[r²SCAN] amorphous phase of InGaZnO4 (270 K/ps quench), O atom (bonded to 2 In and 2 Zn; 2.40 Å from the defect) at interstitial H (charge -1; as H on metal; nearest metals Ga at 1.8 Å, Zn at 1.8 Å, Zn at 2.0 Å, Ga at 2.7 Å and In at 3.5 Å) (remark: not checked against measurements; a learned potential made the glass; usually not the lowest form at this charge; without the cell's charged background, about 0.2 eV higher per unit of positive charge; with the core hole its sign may differ): initial-state chemical shift of the O 1s binding energy from its mean in the defect-free film = -0.07 eV, defect-induced initial-state shift in the O 1s binding energy of the same atom = -0.19 eV